Simulation summary

According to hybrid DFT (HSE06), P migration by the vacancy mechanism in SiC (4H, on Si's site, paired with a vacancy of Si, charge -2, unpaired electrons: 1) (remark: this method missed its lab check) has a migration barrier (within the (0 0 1) plane) of 3.58 eV.